With HSE06, we obtain for the (010) surface of Hf3WC4 (space group C2/m) (8.0 Å film) a work function φ of 3.38 eV. Calculations on the (100) surface of La2ScTe2S2 (space group I4/mmm) (9.5 Å film) with LDA yield a work function φ of 3.60 eV.